Relaxed structures from a DFT study of As substituting for Si at the coincidence interface of tetragonal MoSi2(110) with bcc Ta(110)

They can include metastable forms and reference structures, such as a clean host or a free molecule. Learned potentials proposed many of the starting structures, and made any amorphous part.

A periodic cell (AsMo36Si71Ta56), relaxed in r2SCAN with the first 32 atoms held:
164
Lattice="-4.5389 7.8367 0 -9.0132 -7.8367 0 0 0 23.0665" pbc="T T T"
Ta -7.262 -4.161 19.727
Ta -6.916 -1.426 19.727
Ta -9.531 -0.243 19.727
Ta -9.186 2.493 19.727
Ta -10.165 -5.786 19.816
Ta -9.807 -2.971 19.803
Ta -4.37 -2.616 19.803
Ta -12.435 -1.868 19.816
Ta -1.448 -0.834 19.837
Ta -4.012 0.199 19.816
Ta -12.077 0.948 19.803
Ta -6.64 1.302 19.803
Ta -3.717 3.084 19.837
Ta -6.282 4.118 19.816
Si -9.293 -4.247 22.044
Si -4.885 -1.34 22.044
Si -11.562 -0.328 22.044
Si -7.155 2.578 22.044
Si -7.066 -5.446 22.104
Si -4.842 -4.059 22.104
Mo -7.089 -2.794 22.148
Si -9.336 -1.528 22.104
Si -7.111 -0.141 22.104
Si -2.608 -0.109 22.122
Mo -9.358 1.125 22.148
Si -2.557 2.359 22.122
Si -4.878 3.809 22.122
Si -4.826 6.277 22.122
Mo -9.31 -6.772 22.207
Mo -11.579 -2.854 22.207
Mo -4.868 1.185 22.207
Mo -7.137 5.104 22.207
Si -8.205 -6.078 1.317
Mo -10.46 -4.77 1.325
Mo -5.956 -4.753 1.292
Si -8.208 -3.464 1.294
Si -10.474 -2.16 1.318
Si -5.973 -2.123 1.294
Mo -12.729 -0.851 1.325
Mo -8.225 -0.834 1.293
Mo -3.721 -0.817 1.324
Si -10.477 0.454 1.294
Si -5.976 0.492 1.317
Si -1.452 0.474 1.328
Si -8.242 1.796 1.295
Si -3.716 1.776 1.329
Mo -5.99 3.101 1.324
Si -8.245 4.41 1.317
Si -3.721 4.392 1.329
Si -5.985 5.694 1.329
Mo -9.334 -6.712 3.584
Si -7.069 -5.398 3.573
Si -9.352 -4.105 3.575
Si -4.844 -4.108 3.573
Mo -11.604 -2.794 3.584
Mo -7.092 -2.794 3.574
Si -9.339 -1.48 3.574
Si -4.832 -1.482 3.57
Si -11.621 -0.187 3.574
Si -7.114 -0.189 3.574
Si -2.595 -0.188 3.576
Mo -9.361 1.125 3.574
Mo -4.849 1.125 3.583
Si -7.1 2.437 3.574
Si -2.575 2.438 3.577
Si -4.864 3.73 3.577
Mo -7.118 5.043 3.583
Si -4.844 6.356 3.577
Si -8.217 -6.064 5.843
Mo -10.47 -4.754 5.835
Mo -5.957 -4.752 5.845
Si -8.205 -3.438 5.844
Si -10.488 -2.147 5.843
Si -5.981 -2.149 5.843
Mo -12.74 -0.834 5.836
Mo -8.227 -0.835 5.846
Mo -3.717 -0.835 5.829
Si -10.474 0.479 5.844
Si -5.968 0.477 5.841
Si -1.437 0.481 5.834
Si -8.25 1.769 5.844
Si -3.731 1.771 5.836
Mo -5.984 3.084 5.837
Si -8.237 4.396 5.84
Si -3.71 4.397 5.839
Si -6 5.687 5.837
Si -2.602 -0.191 8.039
Mo -9.33 -6.732 8.097
Si -7.074 -5.421 8.122
Si -9.342 -4.12 8.101
Si -4.839 -4.082 8.121
Mo -11.597 -2.812 8.095
Mo -7.093 -2.794 8.128
Si -9.345 -1.506 8.124
Si -4.85 -1.468 8.104
Si -11.611 -0.201 8.103
Si -7.112 -0.164 8.124
Mo -9.363 1.124 8.126
Mo -4.855 1.139 8.094
Si -7.116 2.449 8.101
Si -2.592 2.436 8.082
Si -4.854 3.733 8.087
Mo -7.128 5.066 8.095
Si -4.853 6.342 8.08
Mo -10.459 -4.805 10.269
Mo -5.949 -4.746 10.337
Mo -12.725 -0.889 10.271
Mo -8.227 -0.836 10.337
Mo -3.737 -0.776 10.276
Mo -6.01 3.132 10.271
Si -8.21 -3.484 10.388
Si -10.432 -2.286 10.447
Si -5.981 -2.099 10.392
Si -10.467 0.426 10.39
As -1.413 0.391 10.423
Si -6.027 0.611 10.448
Si -8.25 1.817 10.388
Si -3.788 1.88 10.372
Si -3.693 4.329 10.366
Si -6.02 5.7 10.364
Si -8.098 -6.18 10.456
Si -8.299 4.539 10.453
Ta -8.995 -7.748 12.712
Ta -8.664 -4.93 12.694
Ta -11.291 -3.833 12.671
Ta -2.88 -1.761 12.687
Ta -10.929 -1.013 12.69
Ta -5.497 -0.657 12.691
Ta -2.585 1.138 12.662
Ta -5.158 2.161 12.687
Ta -7.773 3.265 12.69
Ta -4.849 5.05 12.652
Ta -5.774 -3.384 12.769
Ta -8.386 -2.202 12.765
Ta -8.043 0.535 12.766
Ta -10.651 1.716 12.77
Ta -7.255 -4.189 15.098
Ta -9.837 -3.06 15.104
Ta -4.33 -2.526 15.105
Ta -12.423 -1.941 15.062
Ta -6.913 -1.395 15.097
Ta -1.441 -0.834 15.096
Ta -9.52 -0.273 15.098
Ta -4.012 0.278 15.065
Ta -12.101 0.861 15.112
Ta -6.603 1.392 15.107
Ta -1.147 1.976 15.066
Ta -9.184 2.525 15.098
Ta -3.715 3.084 15.091
Ta -6.281 4.195 15.064
Ta -8.709 -5.016 17.391
Ta -5.781 -3.352 17.399
Ta -8.392 -2.231 17.399
Ta -2.877 -1.683 17.429
Ta -10.975 -1.101 17.391
Ta -5.466 -0.567 17.391
Ta -0.012 0.017 17.431
Ta -8.05 0.565 17.399
Ta -2.58 1.126 17.404
Ta -10.662 1.686 17.399
Ta -5.148 2.235 17.429
Ta -7.737 3.351 17.39
Ta -2.282 3.935 17.428
Ta -4.848 5.044 17.404

A periodic cell (AsMo36Si71Ta56), relaxed in r2SCAN with the first 32 atoms held:
164
Lattice="-4.5389 7.8367 0 -9.0132 -7.8367 0 0 0 23.0665" pbc="T T T"
Ta -7.262 -4.161 19.727
Ta -6.916 -1.426 19.727
Ta -9.531 -0.243 19.727
Ta -9.186 2.493 19.727
Ta -10.165 -5.786 19.816
Ta -9.807 -2.971 19.803
Ta -4.37 -2.616 19.803
Ta -12.435 -1.868 19.816
Ta -1.448 -0.834 19.837
Ta -4.012 0.199 19.816
Ta -12.077 0.948 19.803
Ta -6.64 1.302 19.803
Ta -3.717 3.084 19.837
Ta -6.282 4.118 19.816
Si -9.293 -4.247 22.044
Si -4.885 -1.34 22.044
Si -11.562 -0.328 22.044
Si -7.155 2.578 22.044
Si -7.066 -5.446 22.104
Si -4.842 -4.059 22.104
Mo -7.089 -2.794 22.148
Si -9.336 -1.528 22.104
Si -7.111 -0.141 22.104
Si -2.608 -0.109 22.122
Mo -9.358 1.125 22.148
Si -2.557 2.359 22.122
Si -4.878 3.809 22.122
Si -4.826 6.277 22.122
Mo -9.31 -6.772 22.207
Mo -11.579 -2.854 22.207
Mo -4.868 1.185 22.207
Mo -7.137 5.104 22.207
Si -8.203 -6.078 1.317
Mo -10.458 -4.769 1.324
Mo -5.954 -4.752 1.293
Si -8.206 -3.464 1.294
Si -10.473 -2.16 1.317
Si -5.971 -2.122 1.294
Mo -12.727 -0.851 1.324
Mo -8.223 -0.834 1.293
Mo -3.719 -0.817 1.324
Si -10.475 0.454 1.294
Si -5.974 0.492 1.317
Si -1.45 0.475 1.328
Si -8.241 1.796 1.294
Si -3.714 1.777 1.329
Mo -5.988 3.102 1.324
Si -8.243 4.41 1.317
Si -3.72 4.393 1.329
Si -5.983 5.695 1.329
Mo -9.331 -6.711 3.582
Si -7.066 -5.397 3.572
Si -9.349 -4.105 3.574
Si -4.841 -4.107 3.573
Mo -11.601 -2.793 3.583
Mo -7.089 -2.793 3.575
Si -9.336 -1.479 3.573
Si -4.828 -1.481 3.573
Si -11.618 -0.186 3.575
Si -7.111 -0.188 3.573
Si -2.59 -0.187 3.572
Mo -9.358 1.126 3.575
Mo -4.846 1.126 3.582
Si -7.097 2.437 3.574
Si -2.573 2.439 3.576
Si -4.861 3.731 3.576
Mo -7.115 5.044 3.582
Si -4.841 6.357 3.576
Si -8.214 -6.064 5.841
Mo -10.467 -4.752 5.833
Mo -5.954 -4.751 5.846
Si -8.202 -3.438 5.845
Si -10.485 -2.145 5.841
Si -5.98 -2.15 5.838
Mo -12.735 -0.833 5.834
Mo -8.223 -0.834 5.847
Mo -3.709 -0.831 5.828
Si -10.47 0.481 5.845
Si -5.963 0.48 5.84
Si -1.437 0.481 5.837
Si -8.246 1.771 5.843
Si -3.726 1.772 5.837
Mo -5.98 3.085 5.835
Si -8.231 4.397 5.839
Si -3.707 4.399 5.837
Si -5.993 5.691 5.835
Mo -9.322 -6.726 8.09
Si -7.071 -5.422 8.127
Si -9.343 -4.121 8.095
Si -4.835 -4.088 8.117
Mo -11.593 -2.809 8.09
Mo -7.086 -2.793 8.138
Si -9.341 -1.504 8.126
Si -4.823 -1.456 8.052
Si -11.608 -0.199 8.1
Si -7.11 -0.158 8.12
Si -2.573 -0.177 8.085
Mo -9.359 1.127 8.133
Mo -4.854 1.139 8.093
Si -2.588 2.433 8.084
Si -7.106 2.451 8.1
Si -4.846 3.74 8.085
Mo -7.127 5.066 8.089
Si -4.853 6.352 8.085
Mo -10.462 -4.814 10.271
Mo -5.955 -4.75 10.344
Mo -12.718 -0.889 10.273
Mo -8.225 -0.834 10.337
Mo -3.719 -0.777 10.266
Mo -5.988 3.149 10.265
Si -8.164 -6.207 10.447
Si -8.269 -3.516 10.379
Si -10.443 -2.282 10.445
Si -10.478 0.433 10.388
Si -1.424 0.406 10.364
Si -8.249 1.819 10.393
Si -3.746 1.848 10.369
Si -3.692 4.32 10.367
Si -8.214 4.509 10.426
Si -6.003 5.779 10.367
As -5.959 -2.12 10.459
Si -6.02 0.667 10.462
Ta -2.588 1.12 12.648
Ta -9.031 -7.753 12.673
Ta -8.675 -4.94 12.693
Ta -11.3 -3.833 12.675
Ta -2.887 -1.757 12.673
Ta -10.948 -1.013 12.69
Ta -5.497 -0.642 12.699
Ta -5.151 2.177 12.682
Ta -7.785 3.261 12.695
Ta -4.854 5.045 12.652
Ta -5.791 -3.397 12.825
Ta -8.42 -2.215 12.776
Ta -8.053 0.524 12.768
Ta -10.665 1.714 12.767
Ta -7.265 -4.198 15.106
Ta -9.849 -3.062 15.105
Ta -4.336 -2.529 15.115
Ta -6.921 -1.395 15.097
Ta -1.451 -0.836 15.09
Ta -9.533 -0.277 15.098
Ta -4.018 0.277 15.063
Ta -12.115 0.854 15.105
Ta -6.605 1.392 15.104
Ta -1.152 1.971 15.06
Ta -9.191 2.518 15.101
Ta -3.719 3.086 15.091
Ta -6.288 4.193 15.063
Ta -3.423 5.893 15.064
Ta -8.71 -5.02 17.391
Ta -5.786 -3.355 17.404
Ta -8.397 -2.233 17.401
Ta -2.882 -1.686 17.429
Ta -10.981 -1.102 17.391
Ta -5.47 -0.568 17.392
Ta -0.017 0.015 17.43
Ta -8.052 0.563 17.397
Ta -2.584 1.124 17.401
Ta -10.665 1.682 17.401
Ta -5.151 2.234 17.429
Ta -7.74 3.348 17.393
Ta -2.286 3.934 17.429
Ta -4.853 5.044 17.403

A periodic cell (AsMo36Si71Ta56), relaxed in r2SCAN with the first 32 atoms held:
164
Lattice="-4.5389 7.8367 0 -9.0132 -7.8367 0 0 0 23.0665" pbc="T T T"
Ta -7.262 -4.161 19.727
Ta -6.916 -1.426 19.727
Ta -9.531 -0.243 19.727
Ta -9.186 2.493 19.727
Ta -10.165 -5.786 19.816
Ta -9.807 -2.971 19.803
Ta -4.37 -2.616 19.803
Ta -12.435 -1.868 19.816
Ta -1.448 -0.834 19.837
Ta -4.012 0.199 19.816
Ta -12.077 0.948 19.803
Ta -6.64 1.302 19.803
Ta -3.717 3.084 19.837
Ta -6.282 4.118 19.816
Si -9.293 -4.247 22.044
Si -4.885 -1.34 22.044
Si -11.562 -0.328 22.044
Si -7.155 2.578 22.044
Si -7.066 -5.446 22.104
Si -4.842 -4.059 22.104
Mo -7.089 -2.794 22.148
Si -9.336 -1.528 22.104
Si -7.111 -0.141 22.104
Si -2.608 -0.109 22.122
Mo -9.358 1.125 22.148
Si -2.557 2.359 22.122
Si -4.878 3.809 22.122
Si -4.826 6.277 22.122
Mo -9.31 -6.772 22.207
Mo -11.579 -2.854 22.207
Mo -4.868 1.185 22.207
Mo -7.137 5.104 22.207
Si -8.202 -6.078 1.317
Mo -10.457 -4.769 1.324
Mo -5.953 -4.752 1.293
Si -8.205 -3.464 1.294
Si -10.472 -2.16 1.316
Si -5.97 -2.122 1.294
Mo -12.726 -0.851 1.324
Mo -8.222 -0.834 1.292
Mo -3.718 -0.817 1.325
Si -10.474 0.455 1.294
Si -5.973 0.492 1.317
Si -1.449 0.474 1.329
Si -8.239 1.796 1.294
Si -3.712 1.776 1.329
Mo -5.987 3.102 1.325
Si -8.242 4.41 1.317
Si -3.719 4.393 1.329
Si -5.982 5.695 1.329
Mo -9.329 -6.711 3.583
Si -7.063 -5.397 3.573
Si -9.347 -4.105 3.574
Si -4.838 -4.107 3.573
Mo -11.599 -2.793 3.583
Mo -7.086 -2.793 3.574
Si -9.335 -1.48 3.568
Si -4.824 -1.481 3.574
Si -11.616 -0.186 3.575
Si -7.108 -0.188 3.572
Si -2.588 -0.187 3.577
Mo -9.355 1.126 3.574
Mo -4.842 1.126 3.583
Si -7.094 2.438 3.575
Si -2.57 2.439 3.577
Si -4.858 3.731 3.577
Mo -7.112 5.044 3.584
Si -4.839 6.357 3.578
Si -8.211 -6.064 5.841
Mo -10.461 -4.751 5.834
Mo -5.949 -4.752 5.847
Si -8.197 -3.438 5.841
Si -10.48 -2.145 5.841
Si -5.971 -2.148 5.84
Mo -12.731 -0.833 5.835
Mo -8.22 -0.834 5.84
Mo -3.706 -0.833 5.834
Si -10.467 0.48 5.844
Si -5.954 0.481 5.836
Si -1.433 0.48 5.839
Si -8.242 1.773 5.842
Si -3.72 1.772 5.84
Mo -5.976 3.085 5.835
Si -8.226 4.398 5.843
Si -3.703 4.399 5.839
Si -5.991 5.69 5.84
Mo -9.318 -6.726 8.093
Si -7.068 -5.424 8.124
Si -9.33 -4.118 8.096
Si -4.832 -4.081 8.124
Mo -11.587 -2.808 8.092
Mo -7.083 -2.788 8.125
Si -9.338 -1.506 8.127
Si -4.83 -1.469 8.095
Si -11.603 -0.199 8.101
Si -7.116 -0.172 8.071
Si -2.573 -0.179 8.088
Mo -9.348 1.123 8.132
Mo -4.846 1.146 8.092
Si -2.576 2.437 8.084
Si -7.106 2.458 8.097
Si -4.842 3.74 8.087
Mo -7.118 5.064 8.096
Si -4.849 6.354 8.089
Mo -10.43 -4.801 10.274
Mo -5.958 -4.755 10.335
Mo -12.71 -0.888 10.277
Mo -8.217 -0.837 10.338
Mo -3.72 -0.78 10.27
Mo -5.986 3.143 10.266
Si -8.154 -6.204 10.447
Si -8.199 -3.486 10.384
Si -10.422 -2.282 10.447
Si -5.959 -2.159 10.387
Si -10.465 0.424 10.393
Si -1.414 0.406 10.365
Si -8.284 1.84 10.409
Si -3.685 1.89 10.371
Si -3.687 4.338 10.362
Si -8.27 4.534 10.444
Si -6.008 5.775 10.371
As -6.002 0.62 10.501
Ta -4.858 5.042 12.649
Ta -9.034 -7.756 12.676
Ta -8.682 -4.936 12.69
Ta -11.308 -3.838 12.675
Ta -2.894 -1.758 12.674
Ta -10.951 -1.022 12.694
Ta -5.508 -0.669 12.717
Ta -2.587 1.118 12.653
Ta -5.145 2.181 12.694
Ta -7.782 3.257 12.691
Ta -5.798 -3.393 12.781
Ta -8.407 -2.207 12.766
Ta -8.086 0.528 12.787
Ta -10.68 1.71 12.767
Ta -7.267 -4.197 15.099
Ta -9.85 -3.064 15.102
Ta -4.34 -2.531 15.107
Ta -6.925 -1.401 15.102
Ta -1.454 -0.836 15.092
Ta -9.539 -0.276 15.1
Ta -4.023 0.271 15.067
Ta -12.12 0.855 15.105
Ta -6.611 1.389 15.109
Ta -1.154 1.971 15.063
Ta -9.195 2.519 15.097
Ta -3.721 3.085 15.095
Ta -6.288 4.191 15.062
Ta -3.424 5.891 15.064
Ta -8.713 -5.02 17.39
Ta -5.785 -3.357 17.399
Ta -8.397 -2.236 17.401
Ta -2.884 -1.687 17.43
Ta -10.981 -1.103 17.391
Ta -5.472 -0.57 17.393
Ta -0.017 0.015 17.43
Ta -8.056 0.562 17.399
Ta -2.586 1.122 17.402
Ta -10.669 1.682 17.4
Ta -5.154 2.233 17.431
Ta -7.742 3.348 17.391
Ta -2.288 3.933 17.429
Ta -4.855 5.043 17.403

A periodic cell (AsMo36Si71Ta56), relaxed in r2SCAN with the first 32 atoms held:
164
Lattice="-4.5389 7.8367 0 -9.0132 -7.8367 0 0 0 23.0665" pbc="T T T"
Ta -7.262 -4.161 19.727
Ta -6.916 -1.426 19.727
Ta -9.531 -0.243 19.727
Ta -9.186 2.493 19.727
Ta -10.165 -5.786 19.816
Ta -9.807 -2.971 19.803
Ta -4.37 -2.616 19.803
Ta -12.435 -1.868 19.816
Ta -1.448 -0.834 19.837
Ta -4.012 0.199 19.816
Ta -12.077 0.948 19.803
Ta -6.64 1.302 19.803
Ta -3.717 3.084 19.837
Ta -6.282 4.118 19.816
Si -9.293 -4.247 22.044
Si -4.885 -1.34 22.044
Si -11.562 -0.328 22.044
Si -7.155 2.578 22.044
Si -7.066 -5.446 22.104
Si -4.842 -4.059 22.104
Mo -7.089 -2.794 22.148
Si -9.336 -1.528 22.104
Si -7.111 -0.141 22.104
Si -2.608 -0.109 22.122
Mo -9.358 1.125 22.148
Si -2.557 2.359 22.122
Si -4.878 3.809 22.122
Si -4.826 6.277 22.122
Mo -9.31 -6.772 22.207
Mo -11.579 -2.854 22.207
Mo -4.868 1.185 22.207
Mo -7.137 5.104 22.207
Si -8.206 -6.079 1.316
Mo -10.46 -4.77 1.326
Mo -5.956 -4.753 1.294
Si -8.209 -3.464 1.293
Si -10.474 -2.16 1.317
Si -5.973 -2.122 1.292
Mo -12.729 -0.851 1.325
Mo -8.225 -0.834 1.295
Mo -3.721 -0.816 1.325
Si -10.477 0.454 1.293
Si -5.975 0.492 1.316
Si -1.452 0.474 1.328
Si -8.242 1.795 1.293
Si -3.716 1.776 1.328
Mo -5.99 3.102 1.326
Si -8.245 4.41 1.315
Si -3.72 4.392 1.328
Si -5.983 5.696 1.324
Mo -9.335 -6.712 3.584
Si -7.073 -5.4 3.568
Si -9.353 -4.105 3.574
Si -4.848 -4.109 3.567
Mo -11.604 -2.794 3.585
Mo -7.091 -2.795 3.576
Si -9.339 -1.48 3.573
Si -4.831 -1.479 3.571
Si -11.622 -0.188 3.574
Si -7.115 -0.189 3.572
Si -2.593 -0.187 3.575
Mo -9.362 1.126 3.576
Mo -4.849 1.126 3.586
Si -7.098 2.437 3.571
Si -2.575 2.438 3.577
Si -4.862 3.731 3.576
Mo -7.115 5.046 3.578
Si -4.844 6.357 3.576
Si -8.222 -6.067 5.839
Mo -10.47 -4.753 5.836
Si -8.206 -3.438 5.844
Si -10.49 -2.147 5.844
Si -5.986 -2.139 5.834
Mo -12.74 -0.834 5.835
Mo -8.228 -0.835 5.848
Mo -3.717 -0.836 5.837
Si -10.475 0.478 5.844
Si -5.965 0.48 5.841
Si -1.443 0.48 5.839
Si -8.245 1.761 5.835
Si -3.729 1.773 5.841
Mo -5.988 3.085 5.837
Si -8.217 4.407 5.788
Si -3.711 4.397 5.84
Si -5.996 5.691 5.845
Mo -5.955 -4.751 5.85
Mo -9.336 -6.733 8.093
Si -7.127 -5.454 8.134
Si -9.351 -4.115 8.102
As -4.841 -4.083 8.13
Mo -11.599 -2.812 8.094
Mo -7.092 -2.793 8.128
Si -9.352 -1.507 8.128
Si -4.854 -1.408 8.102
Si -11.614 -0.209 8.103
Si -7.118 -0.167 8.129
Si -2.579 -0.186 8.092
Mo -9.364 1.126 8.128
Mo -4.856 1.148 8.092
Si -7.073 2.417 8.106
Si -2.591 2.432 8.092
Si -4.855 3.746 8.094
Mo -7.12 5.066 8.09
Si -4.862 6.349 8.092
Mo -10.453 -4.81 10.274
Mo -5.968 -4.753 10.335
Mo -12.722 -0.894 10.275
Mo -8.232 -0.835 10.337
Mo -3.734 -0.779 10.273
Mo -6.012 3.144 10.278
Si -8.216 -3.487 10.389
Si -10.436 -2.288 10.448
Si -5.988 -2.094 10.412
Si -10.483 0.428 10.39
Si -1.427 0.399 10.374
Si -8.251 1.808 10.42
Si -3.747 1.849 10.371
Si -3.696 4.317 10.373
Si -6.013 5.769 10.368
Si -8.168 -6.21 10.456
Si -6.021 0.619 10.461
Si -8.276 4.566 10.537
Ta -9.024 -7.749 12.678
Ta -8.662 -4.932 12.691
Ta -11.293 -3.831 12.676
Ta -2.867 -1.746 12.693
Ta -10.936 -1.015 12.69
Ta -5.493 -0.661 12.698
Ta -2.579 1.131 12.654
Ta -5.145 2.163 12.682
Ta -7.762 3.253 12.717
Ta -4.849 5.045 12.657
Ta -5.772 -3.394 12.777
Ta -8.385 -2.207 12.765
Ta -8.037 0.52 12.78
Ta -10.647 1.71 12.767
Ta -10.156 -5.86 15.064
Ta -7.254 -4.194 15.097
Ta -9.838 -3.061 15.103
Ta -4.329 -2.528 15.111
Ta -6.913 -1.399 15.1
Ta -1.442 -0.831 15.096
Ta -9.525 -0.278 15.099
Ta -4.009 0.276 15.068
Ta -12.107 0.858 15.103
Ta -6.599 1.389 15.109
Ta -9.183 2.519 15.104
Ta -3.711 3.085 15.094
Ta -6.277 4.193 15.071
Ta -3.414 5.894 15.064
Ta -8.706 -5.018 17.391
Ta -5.781 -3.354 17.401
Ta -8.393 -2.234 17.399
Ta -2.878 -1.684 17.432
Ta -10.976 -1.101 17.391
Ta -5.467 -0.568 17.392
Ta -0.012 0.017 17.43
Ta -8.05 0.563 17.401
Ta -2.579 1.126 17.404
Ta -10.662 1.685 17.4
Ta -5.147 2.234 17.431
Ta -7.737 3.349 17.395
Ta -2.281 3.935 17.43
Ta -4.848 5.043 17.404

A periodic cell (AsMo36Si71Ta56), relaxed in r2SCAN with the first 32 atoms held:
164
Lattice="-4.5389 7.8367 0 -9.0132 -7.8367 0 0 0 23.0665" pbc="T T T"
Ta -7.262 -4.161 19.727
Ta -6.916 -1.426 19.727
Ta -9.531 -0.243 19.727
Ta -9.186 2.493 19.727
Ta -10.165 -5.786 19.816
Ta -9.807 -2.971 19.803
Ta -4.37 -2.616 19.803
Ta -12.435 -1.868 19.816
Ta -1.448 -0.834 19.837
Ta -4.012 0.199 19.816
Ta -12.077 0.948 19.803
Ta -6.64 1.302 19.803
Ta -3.717 3.084 19.837
Ta -6.282 4.118 19.816
Si -9.293 -4.247 22.044
Si -4.885 -1.34 22.044
Si -11.562 -0.328 22.044
Si -7.155 2.578 22.044
Si -7.066 -5.446 22.104
Si -4.842 -4.059 22.104
Mo -7.089 -2.794 22.148
Si -9.336 -1.528 22.104
Si -7.111 -0.141 22.104
Si -2.608 -0.109 22.122
Mo -9.358 1.125 22.148
Si -2.557 2.359 22.122
Si -4.878 3.809 22.122
Si -4.826 6.277 22.122
Mo -9.31 -6.772 22.207
Mo -11.579 -2.854 22.207
Mo -4.868 1.185 22.207
Mo -7.137 5.104 22.207
Si -8.205 -6.079 1.316
Mo -10.461 -4.77 1.325
Mo -5.956 -4.752 1.294
Si -8.21 -3.465 1.288
Si -10.475 -2.16 1.317
Si -5.973 -2.122 1.292
Mo -12.729 -0.851 1.326
Mo -8.225 -0.834 1.294
Mo -3.721 -0.816 1.326
Si -10.477 0.454 1.294
Si -5.976 0.493 1.315
Si -1.451 0.474 1.327
Si -8.243 1.796 1.294
Si -3.716 1.777 1.327
Mo -5.991 3.102 1.327
Si -8.245 4.41 1.315
Si -3.721 4.393 1.328
Si -5.985 5.695 1.328
Mo -9.334 -6.711 3.584
Si -7.071 -5.398 3.571
Si -9.354 -4.106 3.574
Si -4.845 -4.108 3.57
Mo -11.604 -2.794 3.584
Mo -7.095 -2.794 3.568
Si -9.341 -1.48 3.571
Si -4.827 -1.478 3.568
Si -11.622 -0.187 3.574
Si -7.116 -0.187 3.569
Si -2.592 -0.186 3.573
Mo -9.361 1.126 3.578
Mo -4.848 1.125 3.585
Si -7.099 2.439 3.574
Si -2.576 2.439 3.576
Si -4.864 3.731 3.578
Mo -7.119 5.047 3.585
Si -4.844 6.357 3.577
Si -8.218 -6.065 5.843
Mo -10.472 -4.753 5.835
Mo -5.957 -4.748 5.848
Si -8.21 -3.44 5.849
Si -5.999 -2.157 5.787
Si -10.491 -2.145 5.842
Mo -12.74 -0.834 5.835
Mo -8.225 -0.834 5.848
Mo -3.718 -0.834 5.84
Si -10.477 0.479 5.845
Si -5.972 0.49 5.832
Si -1.439 0.482 5.835
Si -8.252 1.771 5.843
Si -3.731 1.773 5.841
Mo -5.984 3.086 5.838
Si -8.231 4.389 5.834
Si -3.711 4.398 5.841
Si -5.999 5.69 5.841
Mo -9.322 -6.726 8.093
Si -7.083 -5.416 8.13
Si -9.343 -4.119 8.101
Si -4.834 -4.136 8.129
Mo -11.598 -2.811 8.092
Mo -7.101 -2.796 8.129
Si -9.347 -1.513 8.125
As -4.851 -1.463 8.11
Si -11.613 -0.2 8.103
Si -2.533 -0.155 8.099
Si -7.156 -0.127 8.125
Mo -9.37 1.126 8.128
Mo -4.862 1.143 8.093
Si -2.591 2.439 8.091
Si -7.109 2.458 8.107
Si -4.85 3.741 8.094
Mo -7.13 5.064 8.092
Si -4.852 6.347 8.091
Mo -10.455 -4.812 10.273
Mo -5.963 -4.749 10.345
Mo -12.721 -0.894 10.276
Mo -8.229 -0.832 10.332
Mo -3.728 -0.778 10.271
Mo -6.003 3.143 10.276
Si -8.225 -3.495 10.373
Si -10.436 -2.289 10.446
Si -10.482 0.429 10.386
Si -1.421 0.4 10.382
Si -8.255 1.819 10.403
Si -3.748 1.85 10.374
Si -3.694 4.318 10.373
Si -6.015 5.767 10.374
Si -8.164 -6.208 10.451
Si -6.022 -2.123 10.486
Si -6.026 0.627 10.474
Si -8.296 4.538 10.479
Ta -9.021 -7.749 12.678
Ta -8.661 -4.934 12.69
Ta -11.289 -3.83 12.675
Ta -2.876 -1.757 12.684
Ta -10.925 -1.017 12.688
Ta -5.487 -0.656 12.707
Ta -2.582 1.126 12.655
Ta -5.143 2.171 12.682
Ta -7.76 3.255 12.702
Ta -4.847 5.047 12.657
Ta -5.756 -3.403 12.808
Ta -8.364 -2.211 12.756
Ta -8.038 0.524 12.775
Ta -10.652 1.706 12.765
Ta -7.254 -4.198 15.103
Ta -9.834 -3.062 15.1
Ta -4.324 -2.529 15.119
Ta -12.423 -1.943 15.063
Ta -6.91 -1.399 15.102
Ta -1.441 -0.835 15.093
Ta -9.521 -0.28 15.096
Ta -4.008 0.276 15.069
Ta -12.105 0.855 15.103
Ta -6.596 1.389 15.109
Ta -1.142 1.975 15.063
Ta -9.18 2.516 15.103
Ta -3.71 3.086 15.093
Ta -6.275 4.192 15.07
Ta -8.706 -5.02 17.391
Ta -5.78 -3.356 17.404
Ta -8.392 -2.234 17.399
Ta -2.876 -1.684 17.433
Ta -10.975 -1.102 17.39
Ta -5.466 -0.568 17.394
Ta -0.011 0.016 17.429
Ta -8.05 0.564 17.399
Ta -2.578 1.125 17.403
Ta -10.662 1.683 17.401
Ta -5.146 2.234 17.431
Ta -7.735 3.349 17.395
Ta -2.28 3.934 17.43
Ta -4.847 5.043 17.404
